Calculated properties

## wurtzite AlSb, under biaxial strain of +1% in the (0001) plane
DFT-PBE results
cell parameter a: 4.438 Å
lattice parameter c: 7.202 Å
theoretical density: 4.021 g/cc
mean NN distance: 2.709 Å
min. Sb–1NN distance: 2.709 Å
longest center-to-vertex distance in the Sb coordination polyhedron: 2.713 Å
experiment: unstrained AlSb (F-43m): density = 4.26 g/cm³ (300 K)